Calculated properties

Calculations on N_O in low-density a-InGaZnO4 (5.53 g/cm³) (at an O site originally bonded to Zn at 1.98 Å, In at 2.15 Å, In at 2.40 Å, In at 2.40 Å) with HSE06 hybrid DFT (remark: a learned potential made the glass; not checked against measurements, and a related check on crystals missed; the RPA puts such levels lower in energy; one site in one model) yield a (-1/+1) CTL below the CBM of 0.35 eV.